DFT results

Task: estimate the r2SCAN result for an interstitial Ag atom (Agᵢ) in alpha-quartz GeO₂ (P3₁21, #152).
Answer: QTAIM charge of the Ag atom with the defect in the +2 charge state 1.07 e and QTAIM charge of the Ag atom with the defect in the +1 charge state 0.66 e

Q: What does PBEsol give for a S–vacancy defect pair (SN–VN) in theta-TaN (at the energy minimum of the migration path) (remark: not checked against measurements)?
A: The solute local moment is 0.0 Bohr magnetons and the total magnetization change on defect formation is 0.0 Bohr magnetons.